First-principles data

Within r2SCAN with HSE06 band edges, a manganese atom occupying an aluminum lattice site (MnAl) in Al₂BeSiN₄ in I-42m is found to have a (2+/1+) CTL above the VBM of 1.56 eV, a (2+/1+) CTL below the CBM of 3.13 eV, a (1+/0) CTL above the VBM of 2.21 eV and a (1+/0) CTL below the CBM of 2.48 eV.